{"compound": "Au3PS4", "space_group": "I-42m", "method": "LDA", "density of states within about 0.2 eV of the Fermi energy [states/eV per atom]": 0.080}
{"compound": "Zr3TaC2N2", "space_group": "R-3m", "system": "+1.5% biaxial strain in the (0001) plane", "method": "HSE06", "density of states within about 0.2 eV of the Fermi energy [states/eV per atom]": 0.265, "E_strain [meV per atom]": 8.812, "direction-averaged in-plane stress σip (positive for tension) [GPa]": 7.827}
{"compound": "La3Ga2", "space_group": "I4/mmm", "system": "+1.5% biaxial strain in the (001) plane", "method": "HSE06", "density of states within about 0.2 eV of the Fermi energy [states/eV per atom]": 1.013}
{"compound": "In3C2", "space_group": "R-3m", "method": "r2SCAN+D3(BJ)", "density of states within about 0.2 eV of the Fermi energy [states/eV per atom]": 0.445}
{"compound": "Al₄RhMo₃", "space_group": "Cmmm, no. 65", "method": "BEEF-vdW", "density of states within about 0.2 eV of the Fermi energy [states/eV per atom]": 0.621}
{"compound": "TaVN2", "space_group": "Pmn21", "method": "PBEsol", "density of states within about 0.2 eV of the Fermi energy [states/eV per atom]": 0.644}
{"compound": "Au₃Ta", "space_group": "P-6m2, no. 187", "method": "WC", "density of states within about 0.2 eV of the Fermi energy [states/eV per atom]": 0.455, "mean Fermi speed [10⁵ m/s]": 6.113}
{"compound": "AgTeF₆", "space_group": "Fm-3m, no. 225", "system": "+1.6% biaxial strain in the (111) plane", "method": "r2SCAN+rVV10", "density of states within about 0.2 eV of the Fermi energy [states/eV per atom]": 0.175}